With HSE06, we obtain for the (100) surface plane of La3InO6 (space group Cmc21) (terminated by a half-occupied layer of O, with La, a half-occupied layer of O and LaInO2 beneath, from the bulk band edges) an electron affinity (EA) of 2.09 eV.

With r²SCAN, we obtain for the (010) surface plane of Ba5Mo2N7 (space group P-1) (Ba-terminated, with N beneath, from the bulk band edges) (remark: The ionisation energy lies outside the usual range, so it may be wrong) an electron affinity (EA) of 0.46 eV.

With r²SCAN, we obtain for the (110) surface plane of MgGa2GeN4 (space group I-42m) (N-terminated, with 2 Ga beneath, from the bulk band edges) an electron affinity (EA) of 3.87 eV.

Calculations on the (1-11) surface plane of MgFeSn2O6 (space group P1) (O-terminated, with 2 O beneath, from the bulk band edges) with HSE06 yield an electron affinity (EA) of 4.54 eV.

Calculations on the (011) surface plane of Y6IrI10 (space group P-1) (I-terminated, with I (out of YI), I, Y (out of YI), Y and Y beneath, from the bulk band edges) with HSE06 yield an electron affinity (EA) of 3.72 eV.

With r²SCAN+U, we obtain for the (100) surface plane of BaV(PO4)2 (space group C2/m) (O-terminated, with O beneath, from the bulk band edges) an electron affinity (EA) of 6.16 eV.

Calculations on the (001) surface plane of BeZnSi2As4 (space group I-4) (terminated by a half-occupied layer of ZnSi, with 2 As beneath, from the bulk band edges) with HSE06 yield an electron affinity (EA) of 3.07 eV.

Calculations on the (201) surface plane of TlPrMo2O8 (space group P4/nnc) (terminated by O (out of Mo2O2), with O, a half-occupied layer of Mo2O2, O, TlPrO2, O, O, Mo2O (out of Mo2O2) and O beneath, from the bulk band edges) with r²SCAN (remark: 4f levels left out) yield an electron affinity (EA) of 3.97 eV.

With HSE06, we obtain for the (010) surface plane of monoclinic potassium hexachlorostannate(IV) (Cl-terminated, with Cl beneath, from the bulk band edges) an electron affinity (EA) of 4.32 eV.

With r²SCAN+rVV10, we obtain for the (10-12) surface plane of NiAs-type magnesium telluride (Te-terminated, with 2 Mg beneath, from the bulk band edges) an electron affinity (EA) of 3.76 eV.

With r²SCAN, we obtain for the (010) surface plane of low-temperature Ru2Ge3 (terminated by 2 Ge, with 2 Ru beneath, from the bulk band edges) an electron affinity (EA) of 3.64 eV.

With r²SCAN, we obtain for the (001) surface plane of Sr2Ag(AsO4)2 (space group C2/m) (O-terminated, with O and Sr beneath, from the bulk band edges) an electron affinity (EA) of 5.30 eV.